Calculated properties

According to PBEsol on HSE06 geometries, Y on Hf's site next to interstitial Cu in monoclinic HfO2 [P21/c] (charge -1, spin 1/2, about C1 symmetry, nucleus: O with 4 Hf at 2.10 to 2.32 Å, 2.88 Å from the atom with the most spin) (remark: this charge is never the stable one) has a Fermi contact hyperfine coupling a_iso of ¹⁷O of -9.56 MHz, an axial component of the ¹⁷O hyperfine tensor, (A∥ − A_iso)/2 of -6.87 MHz, a quadrupolar coupling constant χ of oxygen-17 of -0.47 MHz and a net spin within the atom's Voronoi cell of 0.061 electrons.

According to DD-PBE0 on HSE06 geometries, the (Ca_{Al} + N_{O}) complex in α-aluminium oxide (charge +1, spin 1/2, about C1 symmetry, nucleus: O with 3 Al at 1.85 to 2.13 Å, 2.18 Å from the atom with the most spin) (remark: this charge is never the stable one) has a Fermi contact hyperfine coupling a_iso of ¹⁷O of -102 MHz, an axial component of the ¹⁷O hyperfine tensor, (A∥ − A_iso)/2 of -41.3 MHz, a quadrupolar coupling constant χ of oxygen-17 of 3.52 MHz and a net spin within the atom's Voronoi cell of 0.242 electrons.

According to DD-PBE0 on HSE06 geometries, a vanadium-on-zirconium substitution in monoclinic zirconium oxide (charge 0, spin 1/2, about C1 symmetry, nucleus: O with 3 Zr at 2.14 to 2.34 Å and 1 V at 2.23 Å, 2.23 Å from the atom with the most spin) has a Fermi contact hyperfine coupling a_iso of ¹⁷O of 2.59 MHz, an axial component of the ¹⁷O hyperfine tensor, (A∥ − A_iso)/2 of -1.89 MHz, a quadrupolar coupling constant χ of oxygen-17 of -1.60 MHz and a net spin within the atom's Voronoi cell of 0.004 electrons.